{"compound": "AgAlLa₄", "space_group": "P4/mmm", "method": "LDA", "density of states within about 0.2 eV of the Fermi energy [states/eV per atom]": 1.151}
{"compound": "AgBaMg", "space_group": "I4/mmm", "method": "r2SCAN+SOC", "density of states within about 0.2 eV of the Fermi energy [states/eV per atom]": 0.693}
{"compound": "B₂Ta₂W", "space_group": "P4/mbm", "method": "r2SCAN", "E_form [eV/atom]": -0.73}
{"compound": "B₂K₂O₆Zr", "space_group": "R3̄m", "system": "point defect Sr_K, on 1 of 8 sublattice sites", "method": "PBEsol", "remark": "doubtful", "substitutional energy [eV]": 0.06}
{"compound": "Sb₃Ti₂Zr₃", "space_group": "P6₃/mcm", "system": "point defect W_Ti, on 1 of 8 sublattice sites", "method": "r2SCAN", "lattice parameter along the a axis [Å]": 8.279, "length of lattice vector c [Å]": 5.578, "average nearest-neighbor distance at the 8-coordinate dopant site [Å]": 2.870, "volume change per atom [%]": -0.332}
{"compound": "β-BMo(100) surface", "system": "t_film = 7.8 Å", "method": "vdW-DF3-opt2", "remark": "doubtful: it includes the strain energy of another functional's geometry", "specific surface energy [J m⁻²]": 4.08}
{"compound": "AgAsGa₂Se₂(100) surface", "space_group": "I4̄m2", "system": "t_film = 4.0 Å", "method": "r2SCAN+D4", "ionization potential [eV]": 4.52}
{"compound": "InNi₂Sn", "space_group": "Pmm2", "system": "point defect Ag_Ni (site 1 of 4), on 1 of 12 sublattice sites", "method": "HSE06", "remark": "doubtful: the average over energy may be far from the value at the Fermi level itself, and can even change the other way", "density of states within about 0.4 eV of the Fermi energy [states/eV per atom]": 0.332}
{"compound": "ordered Ge₀.₈₇₅Si₀.₁₂₅", "space_group": "P2₁/m", "system": "point defect v_Si⁰, supercell size: 64 atoms, chemical potential limit: Ge-rich", "method": "r2SCAN", "ΔEf [eV]": 2.89}
{"compound": "Tl2ReBr6", "space_group": "C2/m", "system": "sheet, 1 layer", "method": "SCAN", "remark": "not the ground state; doubtful: it includes the strain energy of another functional's geometry", "E_form [eV/atom]": -0.74}
{"compound": "LaMn₄Si₄Y", "space_group": "P4/mmm", "system": "point defect Si_Mn⁰, cell size N_atoms = 30", "method": "PBEsol", "density of states within about 0.4 eV of the Fermi energy [states/eV per atom]": 0.642, "spin polarisation in the vicinity of the Fermi level [%]": -14.00, "net spin magnetic moment per cell [Bohr magnetons]": 18.91, "largest single-site spin moment (m_max) [Bohr magnetons]": 2.014}
{"compound": "ordered In₀.₈₇₅Ga₀.₁₂₅As", "space_group": "I4̄m2", "system": "point defect Sn_In (site 3 of 3), on 1 of 14 sublattice sites", "method": "PBEsol", "substitutional energy [eV]": 0.66}
{"compound": "Cd₃Ga₅Mg", "space_group": "Fmm2", "method": "PBEsol", "density of states within about 0.4 eV of the Fermi energy [states/eV per atom]": 0.379, "largest normal-mode wavenumber at the simulation cell's Brillouin-zone center [cm⁻¹]": 201.2, "formation energy referenced to the I4/mmm phases of MgCd₈ and MgGa₈ [meV/atom]": 30.25}
{"compound": "NbRh₂Zn(100) surface", "space_group": "I4/mmm", "system": "t_film = 6.1 Å", "method": "HSE06", "work function Φ [eV]": 4.35}
{"compound": "CaFe₂PSi", "space_group": "I4mm", "method": "r2SCAN", "lattice parameter along the a axis [Å]": 3.873, "length of lattice vector c [Å]": 9.726, "crystal density [g/cm^3]": 4.798, "mean nearest-neighbor separation [Å]": 2.374, "average distance d_avg from Fe to the 4 nearest atoms [Å]": 2.216}
{"compound": "chalcopyrite AgInS₂", "system": "point defect Mo_Ag, on 1 of 8 sublattice sites", "method": "PBEsol", "remark": "doubtful", "net spin magnetic moment per cell [Bohr magnetons]": 0.192, "largest single-site spin moment (m_max) [Bohr magnetons]": 0.057}